{"compound": "orthorhombic tetraindium triselenide", "space_group": "No. 58", "method": "a fit to the RPA's screening (on r2SCAN's bands)", "inverse range of the screening [Å⁻¹]": 1.16}
{"compound": "tetragonal RaHfN2", "space_group": "No. 122", "method": "a fit to the RPA's screening (on r2SCAN's bands)", "inverse range of the screening [Å⁻¹]": 1.33}
{"compound": "cubic tin disulfide", "space_group": "No. 227", "method": "a fit to the RPA's screening (on r2SCAN's bands)", "inverse range of the screening [Å⁻¹]": 1.27}
{"compound": "monoclinic Dy2MgHfO6", "space_group": "No. 14", "method": "a fit to the RPA's screening (on r2SCAN's bands)", "inverse range of the screening [Å⁻¹]": 1.44}
{"compound": "cubic Al4Sb3As", "space_group": "No. 215", "method": "a fit to the RPA's screening (on r2SCAN's bands)", "inverse range of the screening [Å⁻¹]": 1.14}
{"compound": "Bi2Mg8Te5", "space_group": "I-4m2", "method": "a fit to the RPA's screening (on r2SCAN's bands)", "inverse range of the screening [Å⁻¹]": 1.07}
{"compound": "BaHfSe3", "space_group": "Pnma", "method": "a fit to the RPA's screening (on r2SCAN's bands)", "inverse range of the screening [Å⁻¹]": 1.20}
{"compound": "cubic DyTm3O6", "space_group": "No. 206", "method": "a fit to the RPA's screening (on r2SCAN's bands)", "inverse range of the screening [Å⁻¹]": 1.37}
{"compound": "BeZnSi2As4", "space_group": "P-42c", "method": "a fit to the RPA's screening (on r2SCAN's bands)", "inverse range of the screening [Å⁻¹]": 1.23}
{"compound": "trigonal MgPdTeO6", "space_group": "No. 149", "method": "a fit to the RPA's screening (on r2SCAN's bands)", "inverse range of the screening [Å⁻¹]": 1.41}
{"compound": "orthorhombic CuGe2N3", "space_group": "No. 36", "method": "a fit to the RPA's screening (on r2SCAN's bands)", "inverse range of the screening [Å⁻¹]": 1.39}
{"compound": "triclinic ZnInGaSnAs2P2", "space_group": "No. 1", "method": "a fit to the RPA's screening (on r2SCAN's bands)", "inverse range of the screening [Å⁻¹]": 1.20}
{"compound": "triclinic BaLu2Hf4S12", "space_group": "No. 2", "method": "a fit to the RPA's screening (on r2SCAN's bands)", "inverse range of the screening [Å⁻¹]": 1.26}
{"compound": "hexagonal Al2(CO3)3", "space_group": "No. 176", "method": "a fit to the RPA's screening (on r2SCAN's bands)", "inverse range of the screening [Å⁻¹]": 1.37}
{"compound": "WAlCN", "space_group": "P63mc", "method": "a fit to the RPA's screening (on r2SCAN's bands)", "inverse range of the screening [Å⁻¹]": 1.52}
{"compound": "rhombohedral Ge2Si17", "space_group": "No. 146", "method": "a fit to the RPA's screening (on r2SCAN's bands)", "inverse range of the screening [Å⁻¹]": 1.21}
{"compound": "cubic yttria", "space_group": "No. 206", "method": "a fit to the RPA's screening (on r2SCAN's bands)", "inverse range of the screening [Å⁻¹]": 1.38}
{"compound": "orthorhombic tetraarsenic hexoxide", "space_group": "No. 63", "method": "a fit to the RPA's screening (on r2SCAN's bands)", "inverse range of the screening [Å⁻¹]": 1.21}
{"compound": "monoclinic Sr3LaAlNb4SiO14", "space_group": "No. 4", "method": "a fit to the RPA's screening (on r2SCAN's bands)", "inverse range of the screening [Å⁻¹]": 1.34}
{"compound": "rhombohedral NaHgAs7O18", "space_group": "No. 160", "method": "a fit to the RPA's screening (on r2SCAN's bands)", "inverse range of the screening [Å⁻¹]": 1.41}
{"compound": "wurtzite silicon carbide", "method": "a fit to the RPA's screening (on r2SCAN's bands)", "inverse range of the screening [Å⁻¹]": 1.43}
{"compound": "trigonal Li3Ag14GaBr18", "space_group": "No. 157", "method": "a fit to the RPA's screening (on r2SCAN's bands)", "inverse range of the screening [Å⁻¹]": 1.21}
{"compound": "tetragonal germanium disulfide", "space_group": "No. 122", "method": "a fit to the RPA's screening (on r2SCAN's bands)", "inverse range of the screening [Å⁻¹]": 0.82}
{"compound": "trigonal PbPtTeO6", "space_group": "No. 163", "method": "a fit to the RPA's screening (on r2SCAN's bands)", "inverse range of the screening [Å⁻¹]": 1.32}
{"compound": "Ca8Cd2As2S7", "space_group": "R-3m", "method": "a fit to the RPA's screening (on r2SCAN's bands)", "inverse range of the screening [Å⁻¹]": 1.26}
{"compound": "monoclinic Sc4Se3SCl4", "space_group": "No. 13", "method": "a fit to the RPA's screening (on r2SCAN's bands)", "inverse range of the screening [Å⁻¹]": 1.23}
{"compound": "LiNdS2", "space_group": "R-3m", "method": "a fit to the RPA's screening (on r2SCAN's bands)", "inverse range of the screening [Å⁻¹]": 1.23}
{"compound": "rhombohedral Ag3InF6", "space_group": "No. 148", "method": "a fit to the RPA's screening (on r2SCAN's bands)", "inverse range of the screening [Å⁻¹]": 1.40}
{"compound": "akimotoite (magnesium metasilicate)", "space_group": "No. 148", "method": "a fit to the RPA's screening (on r2SCAN's bands)", "inverse range of the screening [Å⁻¹]": 1.53}
{"compound": "(AsH3)(H2S)7(As4S4)4", "space_group": "P1", "method": "a fit to the RPA's screening (on r2SCAN's bands)", "inverse range of the screening [Å⁻¹]": 1.19}
{"compound": "Mg3WO6", "space_group": "R-3", "method": "a fit to the RPA's screening (on r2SCAN's bands)", "inverse range of the screening [Å⁻¹]": 1.38}